First-principles data

With DFT-r2SCAN, we obtain for K$_{2}$AuAl$_{3}$Te$_{6}$ (Ibam, No. 72) a net spin moment of 0.00 μ_B/atom.
With Eliashberg theory (on r2SCAN's linear response, with PBEsol's spin-orbit correction), we obtain for LuZrCdTl$_{5}$ (Pmmm, No. 47) a λ × mean-squared phonon energy of 45 meV² and a logarithmic moment ω$_{log}$ of the Eliashberg spectral function at the r2SCAN level, after any spin-orbit correction of 7.5 meV.
Calculations on Mg$_{2}$HfN$_{2}$ (P$\bar{3}$m1, No. 164) (spin-orbit: if heavy) with the bands' velocities (r2SCAN, with PBEsol's spin-orbit correction) yield a plasma frequency ω$_{p}$ (r²SCAN, with any spin-orbit correction) of 4.03 eV.
Calculations on Hf$_{4}$TaN$_{4}$ (I4/m, No. 87) with DFT-r2SCAN yield a mean atomic volume of 12.5 Å³ per atom.
Calculations on Na$_{2}$Si$_{2}$O$_{5}$ (P2$_{1}$, No. 4) with DFT-r2SCAN yield an electronic dielectric constant of 2.30, a wavenumber of the softest optical phonon of 102 1/cm, a highest zone-centre vibrational frequency including the LO shift of 1174 1/cm and a Pekar factor 1/ε$_{∞}$ − 1/ε_0 of 0.235.
With r2SCAN's bands fitted to HSE06's (with spin-orbit coupling), we obtain for BaSn$_{7}$S$_{8}$ (Cm, No. 8) (temperature: 600, bands: hse06, carriers: holes, doping: 19) a HSE06+SOC band gap of the bands used of 1.29 eV.
With DFT-r2SCAN, we obtain for CsAlSe$_{2}$ (C2/c, No. 15) a mean atomic volume of 34.8 Å³ per atom.
With strained cells' stresses (r2SCAN+rVV10), we obtain for CdTe2 (Pbca) (temperature: 600, bands: hse06, carriers: electrons, doping: 19) a longitudinal (P-wave) modulus fed into AMSET of 62 GPa.
With DFT-r2SCAN, we obtain for Lu2Pt2O7 (Fd-3m) (temperature: 300) a maximum directional lattice thermal conductivity at 300 K from the Boltzmann transport equation with r2SCAN of 14.99 W/(m·K), an isotopically pure average lattice thermal conductivity at 300 K (r2SCAN, BTE) of 15.07 W/(m·K), a r2SCAN BTE 4ph share of heat-carrying phonon scattering at T = 300 K of 6.0 %, a Λ at κ$_{cum}$/κ$_{L}$ = 0.5 (r2SCAN phonon BTE, 300 K) of 212.9 nm, a κ$_{lat}$ along the a axis at 300 K from the phonon Boltzmann equation in r2SCAN of 14.99 W/(m·K) and a κ$_{L}$ along b at 300 K (r2SCAN, phonon BTE) of 14.99 W/(m·K).
With DFT-HSE06, we obtain for hexagonal Nd(OH)$_{3}$ (remark: without spin-orbit coupling) an n-type DOS effective mass m$_{d}$* at the HSE06 level of 0.58 m_e, an n-type Fermi surface complexity factor N$_{v}$*K* from HSE06 of 1, an effective mass m* of electrons along the axis of smallest mass from the HSE06 hybrid functional of 0.55 m_e, a largest principal electron effective mass (HSE06) of 0.61 m_e, a min[E$_{CB2}$(k) − E$_{CB1}$(k)] for k near the CBM (HSE06) of 1.54 eV and an assured electron Fermi-surface complexity factor N$_{v}$*K* at the HSE06 level of 1.
With DFT-r2SCAN, we obtain for Li$_{3}$BO (R$\bar{3}$m, No. 166) a G of 38 GPa and an elastic modulus (E) of 90 GPa.
With DFT-r2SCAN, we obtain for La3Cu2O6 (I4/mmm) a width of the transparency window above the lowest plasmon of 0.84 eV, a width of the spectral range with hyperbolic behavior of 1.11 eV, a C* (CIE L*C*h) of 10, a color coordinate L* of 45, an a* of -9 and a b* of -5.
Calculations on MoO$_{2}$Cl$_{2}$ (Cmc2$_{1}$, No. 36) with r2SCAN with independent particles and HSE06's gap, at long wavelengths yield an IPA birefringence Δn(0) in the static limit of 0.310 and an independent-particle refractive index in the long-wavelength limit of 2.12.
With DFT-PBEsol, we obtain for MoBeSi(131) surface (Fdd2, No. 43) a surface energy of 2.35 J/m².
With DFT-r2SCAN, we obtain for the (310) surface of Ta3B2 (P4/mbm) a workfunction of 4.26 eV.
With DFT-r2SCAN, we obtain for Ga$_{2}$Se$_{3}$(10$\bar{1}$) surface (C2/m, No. 12) (remark: perhaps lowered by a distortion) a surface energy of 0.11 J/m².
Calculations on Zr$_{2}$Zn (I4/mmm, No. 139) with DFT-PBEsol yield an enthalpy of formation of -0.18 eV/atom.
With the Boltzmann equation for a metal (on r2SCAN's electron-phonon coupling, with PBEsol's spin-orbit correction), we obtain for Hf$_{2}$B$_{2}$N (R$\bar{3}$m, No. 166) (spin-orbit: if heavy) a phonon-limited electrical resistivity at 300 K of 10.92 μΩ-cm, a lowest principal value of ρ$_{e}$-ph at 300 K from r2SCAN with any correction for spin-orbit interaction of 10.76 μΩ-cm, a ρ$_{max}$/ρ$_{min}$ over directions (r2SCAN, SOC-corrected where applicable) of 1.05, an electron MFP at 300 K (r²SCAN, incl. SOC correction if any) of 11.7 nm, a r2SCAN Drude scattering time τ of electrons at 300 K, including any SOC correction of 12.0 fs and an electrical resistivity of a square nanowire 8 nm wide at 300 K (r2SCAN, with any SOC correction) of 26.2 μΩ-cm.
Calculations on Be3I4Br2 (I-42d) with HSE06+D3 yield a frequency of the highest optical mode at Γ calculated with the HSE06 hybrid functional, neglecting LO–TO splitting of 543 1/cm, a strongest IR line intensity normalized to the sum of all IR intensities, calculated with HSE06 of 36 %, a band strength A of the most intense infrared absorption with the HSE06 hybrid functional of 1231 km/mol per formula unit and a volume-normalised total infrared band strength at the HSE06 level of 13.37 km/mol per Å³.
With G₀W₀@r2SCAN, with spin-orbit coupling where it matters, averaged at 300 K, over all directions, we obtain for HfZrO$_{4}$ (P$\bar{4}$m2, No. 115) a direction-averaged hole mass from G0W0 of 1.84 m_e.
With r2SCAN+rVV10, we obtain for Be$_{3}$SiSb$_{2}$Te$_{2}$ (P$\bar{4}$m2, No. 115) a mean atomic volume of 23.4 Å³ per atom.
With a model fitted to full electron-phonon transport (PBEsol, on bands fitted to HSE06's), we obtain for GeSi$_{4}$S$_{6}$ (F$\bar{4}$3m, No. 216) (carriers: both) an n-type PF_max (averaged over directions, model fitted to full electron-phonon matrix elements) of 6.1 μW/(cm K²).
Calculations on CaSnTe2 (R-3m) with r2SCAN+rVV10 yield a density ρ of 5.31 g/cm3 and an atomization energy per atom of 3.72 eV/atom.
With DFT-r2SCAN, we obtain for ZrPtGe (F$\bar{4}$3m, No. 216) a density ρ of 10.16 g/cm3, a ΔE vs. competing phases of -225 meV per atom and an atomization energy per atom of 6.20 eV/atom.
With DFT-r2SCAN, we obtain for the (211) surface of HfO2 (Pbca) an ionization potential of 6.92 eV.
Calculations on the (22-43) surface of NbGe2 (P6222) with DFT-r2SCAN yield a surface energy of 1.59 J/m².
With DFT-PBEsol, we obtain for Na$_{3}$Ca$_{5}$Bi$_{6}$ (R3, No. 146) an enthalpy of formation of -0.65 eV/atom.
Calculations on Nd7Mn9O28 (Pm) with DFT-r2SCAN yield a density ρ of 6.34 g/cm3 and a ΔE vs. competing phases of 21 meV per atom.
Calculations on HfAl$_{4}$C$_{4}$(0001) surface (P$\bar{3}$m1, No. 164) with DFT-r2SCAN yield a surface energy of 1.18 J/m².
With r2SCAN+rVV10, we obtain for BaSe$_{2}$ (C2/c, No. 15) (temperature: 300) a c-axis κ$_{lat}$ at 300 K from first-principles Boltzmann transport (r²SCAN) of 2.22 W/(m·K).
With DFT-r2SCAN, we obtain for LaGeAsO$_{6}$ (P$\bar{6}$c2, No. 188) a net spin moment of 0.00 μ_B/atom.
With PBE0, we obtain for Sc$_{4}$Ga$_{2}$O$_{9}$ (Cmc2$_{1}$, No. 36) a calculated smallest direct band-gap energy E$_{g}$,dir of 6.11 eV, a density ρ of 4.57 g/cm3 and a ΔE vs. competing phases of 41 meV per atom.